Simulation summary

Task: estimate the r2SCAN on HSE06 geometries result for a defect pair of Mg replacing Hf and Ti replacing Hf in o-hafnium oxide in Pca2₁ (charge -1, spin 1/2, about C1 symmetry, nucleus: Ti with 7 O at 1.78 to 2.52 Å, part of the defect, 3.53 Å from the atom with the most spin) (remark: not checked against measurements; this charge is never the stable one; the electron may be partly the host's own; the sign means little, as η is near 1).
Answer: ⁴⁷Ti QCC -36.2 MHz

Task: estimate the DD-PBE0 on HSE06 geometries result for a defect pair of Ti replacing Ga and a native O interstitial in β-gallium oxide (charge 0, spin 1/2, on the Ga site with 6 O at a mean 2.00 Å, about C1 symmetry, nucleus: Ti with 7 O at 1.92 to 2.22 Å, part of the defect, 1.93 Å from the atom with the most spin) (remark: not checked against measurements; this charge is never the stable one).
Answer: ⁴⁷Ti QCC 26.9 MHz

Task: estimate the PBEsol on HSE06 geometries result for a defect pair of Sr replacing Hf and Ti replacing Hf in ordered Hf₀.₅Zr₀.₅O₂ in Pc (polar orthorhombic phase, Hf and Zr in alternate (001) planes, charge -1, spin 1/2, about C1 symmetry, nucleus: Ti with 6 O at 1.77 to 2.22 Å, part of the defect, 3.87 Å from the atom with the most spin) (remark: not checked against measurements; this charge is never the stable one).
Answer: ⁴⁷Ti QCC -36.6 MHz

Task: estimate the DD-PBE0 on HSE06 geometries result for a defect pair of N replacing O and Ti replacing In in bixbyite indium oxide (charge +1, spin 1/2, on the In site with 6 O at a mean 2.19 Å, about C1 symmetry, nucleus: Ti with 5 O at 1.90 to 2.19 Å and 1 N at 2.02 Å, part of the defect, 2.02 Å from the atom with the most spin) (remark: not checked against measurements; this charge is never the stable one).
Answer: ⁴⁷Ti QCC -23.6 MHz